Task: estimate the PBEsol result for a NiPt8(1 0 0) slab (space group I4/mmm, #139) (slab thickness = 12.3 Å).
Answer: electron work function 5.37 eV

Task: estimate the r2SCAN+SOC result for a Heusler SnPd2Sc(1 1 0) slab (slab thickness = 6.9 Å).
Answer: electron work function 3.99 eV

Q: What does PBEsol give for the (110) surface of ScZrRuFe (space group F-43m) (11.1 Å film)?
A: The electron work function is 4.17 eV.

Task: estimate the HSE06 result for a (110) surface slab of InAgPtSc (roughly 12 angstroms thick).
Answer: electron work function 4.11 eV

Q: What does PBEsol give for an AlCu5Co(11-20) slab (space group R3m, #160) (slab thickness = 5.1 Å)?
A: The electron work function is 4.40 eV.

Task: estimate the PBEsol result for the (11-20) surface of Pd2NiAu (space group R-3m) (5.5 Å film).
Answer: electron work function 4.97 eV

Q: What does r2SCAN+rVV10 give for a Ni2WTi3(1 0 1) slab (space group P4/mmm, #123) (slab thickness = 11.7 Å)?
A: The electron work function is 4.21 eV.

Q: What does rev-vdW-DF2 give for the (101) surface of Y5Pd4In (space group P4/mmm) (10.3 Å film) (remark: doubtful: the cells may differ in a second way, such as a distortion that only some of them made, so their differences needn't come from the stated change)?
A: The electron work function is 3.82 eV.